First-principles data

| Compound | Case | Method | Remark | Result |
|---|---|---|---|---|
| unsupported 6-cation-layer HfO2 (-111) slab cleaved from the monoclinic P21/c phase | bare, doped with 1 Al for Hf and 1 F for O per 44 Å² cell, dopants in the outermost cation layer | r2SCAN+rVV10 | not checked against measurements | mean Al ECoN 4.9; average length of the bonds formed by aluminum 1.875 Å; average atoms-in-molecules (AIM) charge on aluminum 2.50 e; mean number of cations bound to F 2; average length of the bonds formed by fluorine 2.210 Å; average atoms-in-molecules (AIM) charge on fluorine -0.79 e |
| slab model of the orthorhombic Pca21 ZrO2 (001) surface (free-standing, 6 cation layers) | polar axis c, 1×2 cell, with 2 × (OH⁻ added on the positive face and H⁺ added on the negative face), doped with 1 Al for Zr and 1 interstitial H per 53 Å² cell, dopants in the outermost cation layer at the polarization's positive face | r2SCAN+rVV10 | not checked against measurements | mean Al ECoN 4.9; average length of the bonds formed by aluminum 1.866 Å; average atoms-in-molecules (AIM) charge on aluminum 2.50 e; d_min(Al–H) 2.24 Å; avg. bond-vector change (far from dopants) 0.01 Å |